vdW-DF3-opt1 run on ordered Sn0.6Si0.4 (R-3m, no. 166), +2% biaxial strain parallel to (0001) finished: electronic density of states near the Fermi level (within about 0.2 eV) = 0.048 states/eV per atom, elastic strain energy = 7.637 meV per atom, average in-plane stress (tensile positive) = 2.149 GPa